DFT results

Task: estimate the PET-MAD, on structures that it relaxed and DFT didn't result for the IrTaTi4 (010) surface (space group C2/m, #12) (remark: on (010), next to Ti).
Answer: co-adsorption energy of neighbouring H2O fragments from a machine-learning interatomic potential at its own optimised geometries -3.26 eV

Q: What does PET-MAD, on structures that it relaxed and DFT didn't give for the InTi3N (100) surface (space group Pm-3m, #221) (remark: on the Ti2N side of (100), O next to Ti, H to N)?
A: The co-adsorption energy of neighbouring H2O fragments from a machine-learning interatomic potential at its own optimised geometries is -1.74 eV.